First-principles data

amorphous mixed oxide of indium, gallium and zinc in the atomic proportions 1:3:6, O atom (bonded to 2 Ga and 1 Zn; 2.85 Å from the defect) at interstitial H (charge -1; as a hydroxyl; nearest metals Zn at 2.4 Å, Ga at 2.4 Å, Zn at 2.5 Å, Zn at 2.6 Å and Ga at 2.6 Å) by HSE06 on r2SCAN geometries (remark: such values missed their lab check; a learned potential made the glass; metals trap two of the electrons, and in HSE06 such forms are almost never as stable as charge +1; includes a lasting rearrangement of the glass; the sign means little, as η is near 1) => ¹⁷O quadrupolar coupling constant C_Q -4.61 MHz
amorphous oxide of In and Ga in the atomic ratio 1:5, O atom (bonded to 1 In and 3 Ga; 3.08 Å from the defect) at interstitial H (charge +1; as a hydroxyl; nearest metals Ga at 2.5 Å, In at 2.6 Å, Ga at 2.6 Å, Ga at 2.7 Å and In at 2.8 Å) by HSE06 on r2SCAN geometries (remark: such values missed their lab check; a learned potential made the glass) => ¹⁷O quadrupolar coupling constant C_Q 3.10 MHz
amorphous oxide of Ga and Zn in the atomic ratio 2:1, O atom (bonded to 2 Ga and 1 Zn; 2.75 Å from the defect) (the lower in coupling of 2 such) at an O vacancy (charge 0; the missing O was bonded to 3 Ga; nearest metals Ga at 1.4 Å, Ga at 1.6 Å, Ga at 2.0 Å, Zn at 3.4 Å and Ga at 3.5 Å) by HSE06 on r2SCAN geometries (remark: such values missed their lab check; a learned potential made the glass) => ¹⁷O quadrupolar coupling constant C_Q 4.99 MHz
amorphous oxide of Ga and Zn in the atomic ratio 1:2, O atom (bonded to 1 Ga and 3 Zn; 3.25 Å from the defect) at an O vacancy holding one H (charge -1; as H on metal; the missing O was bonded to 4 Zn; nearest metals Zn at 1.7 Å, Zn at 2.0 Å, Zn at 2.3 Å, Zn at 2.7 Å and Zn at 3.3 Å) by HSE06 on r2SCAN geometries (remark: such values missed their lab check; a learned potential made the glass; it may ionize in a larger cell; metals trap two of the electrons, and in HSE06 such forms are almost never as stable as charge +1; includes a lasting rearrangement of the glass) => ¹⁷O quadrupolar coupling constant C_Q -3.46 MHz
amorphous mixed oxide of indium, gallium and zinc in the atomic proportions 2:1:2, O atom (bonded to 3 In and 1 Ga; 3.13 Å from the defect) at an O vacancy (charge +2; the missing O was bonded to 2 In and 1 Ga; nearest metals Ga at 2.0 Å, In at 2.2 Å, In at 2.5 Å, Ga at 3.3 Å and Zn at 3.6 Å) by HSE06 on r2SCAN geometries (remark: such values missed their lab check; a learned potential made the glass; includes a lasting rearrangement of the glass) => ¹⁷O quadrupolar coupling constant C_Q 2.70 MHz
amorphous mixed oxide of indium, gallium and zinc in the atomic proportions 2:3:1, O atom (bonded to 2 In and 1 Ga at 1.81 to 2.14 Å), defect-free, quenched sample 3 by r2SCAN with semicore states (remark: such values missed their lab check; a learned potential made the glass) => ¹⁷O quadrupolar coupling constant C_Q 4.99 MHz
amorphous InGaZnO4, O atom (bonded to 2 Ga and 1 Zn; 3.02 Å from the defect) at an O vacancy (charge +2; the missing O was bonded to 1 In, 1 Ga and 2 Zn; nearest metals Zn at 1.9 Å, Ga at 2.0 Å, Zn at 2.4 Å, In at 2.5 Å and Ga at 3.2 Å) by r²SCAN (remark: such values missed their lab check; a learned potential made the glass) => ¹⁷O quadrupolar coupling constant C_Q 6.24 MHz, η_Q 0.39
a-Ga2O3, O atom (bonded to 3 Ga at 1.86 to 1.94 Å), defect-free, quenched sample 7 by LAK on r2SCAN geometries (remark: such values missed their lab check; a learned potential made the glass) => ¹⁷O quadrupolar coupling constant C_Q 4.77 MHz
amorphous In2O3, O atom (of a hydroxyl; neighbours In at 2.16 Å (which has 6 O), In at 2.28 Å (5 O), In at 2.40 Å (6 O); H at 1.028 Å; 1.03 Å from the defect) at interstitial H (charge -1; as a hydroxyl; nearest metals In at 2.3 Å, In at 2.7 Å, In at 2.7 Å, In at 2.8 Å and In at 3.1 Å) by r²SCAN (remark: such values missed their lab check; a learned potential made the glass; it may ionize in a larger cell; metals trap two of the electrons, and in HSE06 such forms are almost never as stable as charge +1; includes a lasting rearrangement of the glass; the sign means little, as η is near 1) => ¹⁷O quadrupolar coupling constant C_Q 2.62 MHz, η_Q 0.90
amorphous In-Ga oxide (In:Ga = 1:2), O atom (bonded to 1 In and 2 Ga; to 1 In and 3 Ga without the defect; 3.20 Å from the defect) at an O vacancy (charge +2; the missing O was bonded to 2 In and 1 Ga; nearest metals In at 2.1 Å, Ga at 2.2 Å, In at 2.5 Å, In at 2.9 Å and In at 3.1 Å) by LAK on r2SCAN geometries (remark: such values missed their lab check; a learned potential made the glass; includes a lasting rearrangement of the glass; the sign means little, as η is near 1) => ¹⁷O quadrupolar coupling constant C_Q 3.67 MHz
amorphous In-Ga-Zn oxide (In:Ga:Zn = 4:1:1), O atom (bonded to 3 In and 1 Zn; 3.05 Å from the defect) at an O vacancy with one H 4.1 Å away (charge -1; as H on metal; the missing O was bonded to 3 In and 1 Ga; the metals nearest to the vacant site are In at 1.6 Å, In at 1.7 Å, In at 2.5 Å, In at 3.3 Å and In at 3.4 Å) by HSE06 on r2SCAN geometries (remark: such values missed their lab check; a learned potential made the glass; it may ionize in a larger cell; metals trap two of the electrons, and in HSE06 such forms are almost never as stable as charge +1) => ¹⁷O quadrupolar coupling constant C_Q -2.70 MHz
amorphous In-Zn oxide (In:Zn = 1:3), O atom (bonded to 2 In and 2 Zn at 1.95 to 2.31 Å), defect-free, quenched sample 7 by r2SCAN with semicore states (remark: such values missed their lab check; a learned potential made the glass) => ¹⁷O quadrupolar coupling constant C_Q 1.75 MHz
amorphous oxide of In and Ga in the atomic ratio 2:1, O atom (bonded to 4 In; 3.47 Å from the defect) at interstitial H (charge -1; as a hydroxyl; nearest metals In at 2.6 Å, In at 2.8 Å, In at 2.8 Å, In at 2.8 Å and Ga at 2.8 Å) by r²SCAN (remark: such values missed their lab check; a learned potential made the glass; metals trap two of the electrons, and in HSE06 such forms are almost never as stable as charge +1; includes a lasting rearrangement of the glass) => ¹⁷O quadrupolar coupling constant C_Q 3.81 MHz, η_Q 0.62
amorphous In-Zn oxide (In:Zn = 1:5), O atom (bonded to 4 Zn; 2.69 Å from the defect) at interstitial H (charge -1; as H on metal; nearest metals Zn at 1.6 Å, Zn at 1.9 Å, Zn at 2.1 Å, Zn at 3.0 Å and Zn at 3.1 Å) by HSE06 on r2SCAN geometries (remark: such values missed their lab check; a learned potential made the glass; usually not the lowest form at this charge) => ¹⁷O quadrupolar coupling constant C_Q 2.34 MHz
amorphous mixed oxide of indium, gallium and zinc in the atomic proportions 2:1:3, O atom (bonded to 1 In, 1 Ga and 1 Zn; 2.83 Å from the defect) at interstitial H (charge -1; as H on metal; nearest metals In at 1.8 Å, Ga at 1.9 Å, Zn at 2.5 Å, Zn at 3.2 Å and In at 3.3 Å) by LAK on r2SCAN geometries (remark: such values missed their lab check; a learned potential made the glass; usually not the lowest form at this charge; includes a lasting rearrangement of the glass) => ¹⁷O quadrupolar coupling constant C_Q 3.97 MHz
amorphous oxide of Ga and Zn in the atomic ratio 5:1, O atom (bonded to 3 Ga; 3.11 Å from the defect) at an O vacancy (charge 0; the missing O was bonded to 3 Ga; nearest metals Ga at 1.5 Å, Ga at 1.6 Å, Ga at 2.2 Å, Ga at 3.1 Å and Zn at 3.5 Å) by HSE06 on r2SCAN geometries (remark: such values missed their lab check; a learned potential made the glass) => ¹⁷O quadrupolar coupling constant C_Q 2.50 MHz
amorphous In-Ga oxide (In:Ga = 3:1), O atom (bonded to 2 In and 1 Ga; 3.28 Å from the defect) at an O vacancy with one H 3.2 Å away (charge -1; as H on metal; the missing O was bonded to 4 In; the metals nearest to the vacant site are In at 1.8 Å, In at 1.8 Å, In at 2.4 Å, In at 3.8 Å and In at 3.8 Å) by HSE06 on r2SCAN geometries (remark: such values missed their lab check; a learned potential made the glass; metals trap two of the electrons, and in HSE06 such forms are almost never as stable as charge +1) => ¹⁷O quadrupolar coupling constant C_Q 5.18 MHz
amorphous oxide of Ga and Zn in the atomic ratio 1:1, O atom (bonded to 3 Ga; 3.91 Å from the defect) at an O vacancy (charge +2; the missing O was bonded to 1 Ga and 3 Zn; nearest metals Ga at 2.2 Å, Zn at 2.7 Å, Zn at 2.8 Å, Zn at 2.8 Å and Zn at 3.1 Å) by r²SCAN (remark: such values missed their lab check; a learned potential made the glass; includes a lasting rearrangement of the glass) => ¹⁷O quadrupolar coupling constant C_Q 5.24 MHz, η_Q 0.09
amorphous In-Ga-Zn oxide (In:Ga:Zn = 3:2:1), O atom (bonded to 2 In, 1 Ga and 1 Zn; 2.53 Å from the defect) at an O vacancy (charge +2; the missing O was bonded to 1 In, 1 Ga and 1 Zn; nearest metals Ga at 2.2 Å, In at 2.5 Å, Zn at 2.6 Å, In at 3.1 Å and Ga at 3.5 Å) by LAK on r2SCAN geometries (remark: such values missed their lab check; a learned potential made the glass) => ¹⁷O quadrupolar coupling constant C_Q -2.09 MHz
amorphous oxide of In and Zn in the atomic ratio 2:1, O atom (bonded to 2 In and 2 Zn; 3.42 Å from the defect) at an O vacancy holding one H (charge +1; as H on metal; the missing O was bonded to 1 In and 2 Zn; nearest metals Zn at 1.9 Å, In at 1.9 Å, Zn at 2.4 Å, In at 3.4 Å and In at 3.5 Å) by HSE06 on r2SCAN geometries (remark: such values missed their lab check; a learned potential made the glass; the sign means little, as η is near 1) => ¹⁷O quadrupolar coupling constant C_Q 1.59 MHz
amorphous mixed oxide of indium, gallium and zinc in the atomic proportions 1:4:1, O atom (bonded to 1 In and 3 Ga at 1.93 to 2.19 Å), defect-free, quenched sample 5 by LAK on r2SCAN geometries (remark: such values missed their lab check; a learned potential made the glass) => ¹⁷O quadrupolar coupling constant C_Q 1.38 MHz
amorphous oxide of In and Zn in the atomic ratio 1:1, O atom (bonded to 1 In and 3 Zn; 3.97 Å from the defect) at interstitial H (charge -1; as H on metal; nearest metals Zn at 1.6 Å, In at 1.9 Å, Zn at 2.2 Å, In at 3.2 Å and In at 3.2 Å) by LAK on r2SCAN geometries (remark: such values missed their lab check; a learned potential made the glass; usually not the lowest form at this charge; the sign means little, as η is near 1) => ¹⁷O quadrupolar coupling constant C_Q 1.72 MHz
amorphous mixed oxide of indium, gallium and zinc in the atomic proportions 10:1:1, O atom (bonded to 4 In; 3.31 Å from the defect) at interstitial H (charge -1; as a hydroxyl; nearest metals In at 2.4 Å, In at 2.5 Å, In at 2.7 Å, In at 2.9 Å and Ga at 3.2 Å) by HSE06 on r2SCAN geometries (remark: such values missed their lab check; a learned potential made the glass; it may ionize in a larger cell; metals trap two of the electrons, and in HSE06 such forms are almost never as stable as charge +1; includes a lasting rearrangement of the glass) => ¹⁷O quadrupolar coupling constant C_Q 4.28 MHz
amorphous oxide of In and Zn in the atomic ratio 5:1, O atom (bonded to 3 In and 1 Zn; to 2 In and 1 Zn without the defect; 3.65 Å from the defect) at an O vacancy (charge +2; the missing O was bonded to 3 In; nearest metals In at 2.2 Å, In at 2.4 Å, In at 2.7 Å, Zn at 2.9 Å and In at 3.4 Å) by HSE06 on r2SCAN geometries (remark: such values missed their lab check; a learned potential made the glass) => ¹⁷O quadrupolar coupling constant C_Q 3.73 MHz
amorphous In-Zn oxide (In:Zn = 1:2), O atom (bonded to 3 Zn; to 4 Zn without the defect; 2.73 Å from the defect) at interstitial H (charge -1; as H on metal; nearest metals Zn at 1.7 Å, In at 2.0 Å, Zn at 2.7 Å, In at 2.8 Å and Zn at 2.9 Å) by r²SCAN (remark: such values missed their lab check; a learned potential made the glass; usually not the lowest form at this charge; includes a lasting rearrangement of the glass) => ¹⁷O quadrupolar coupling constant C_Q 4.94 MHz, η_Q 0.54
amorphous oxide of In and Ga in the atomic ratio 1:1, O atom (bonded to 2 In and 1 Ga at 1.88 to 2.08 Å), defect-free, quenched sample 8 by LAK on r2SCAN geometries (remark: such values missed their lab check; a learned potential made the glass) => ¹⁷O quadrupolar coupling constant C_Q 5.27 MHz
amorphous mixed oxide of indium, gallium and zinc in the atomic proportions 3:1:1, O atom (neighbours Ga at 1.91 Å (which has 4 O), Zn at 2.05 Å (4 O), In at 2.27 Å (5 O), In at 2.32 Å (5 O); 2.73 Å from the defect) at an O vacancy (charge 0; the missing O was bonded to 3 In; nearest metals In at 1.7 Å, In at 1.9 Å, In at 2.0 Å, In at 3.6 Å and Zn at 3.7 Å) by LAK on r2SCAN geometries (remark: such values missed their lab check; a learned potential made the glass) => ¹⁷O quadrupolar coupling constant C_Q 3.47 MHz, η_Q 0.55
amorphous mixed oxide of indium, gallium and zinc in the atomic proportions 5:1:6, O atom (bonded to 1 In and 2 Zn; 3.06 Å from the defect) at an O vacancy with one H 2.7 Å away (charge -1; as H on metal; the missing O was bonded to 1 In, 1 Ga and 1 Zn; the metals nearest to the vacant site are Ga at 1.6 Å, Zn at 1.7 Å, In at 2.3 Å, Zn at 3.2 Å and Zn at 3.7 Å) by r²SCAN (remark: such values missed their lab check; a learned potential made the glass; it may ionize in a larger cell; metals trap two of the electrons, and in HSE06 such forms are almost never as stable as charge +1) => ¹⁷O quadrupolar coupling constant C_Q -2.64 MHz, η_Q 0.84
amorphous mixed oxide of indium, gallium and zinc in the atomic proportions 1:2:1, O atom (bonded to 2 Ga and 1 Zn at 1.83 to 1.98 Å), defect-free, quenched sample 8 by LAK on r2SCAN geometries (remark: such values missed their lab check; a learned potential made the glass; the sign means little, as η is near 1) => ¹⁷O quadrupolar coupling constant C_Q -5.13 MHz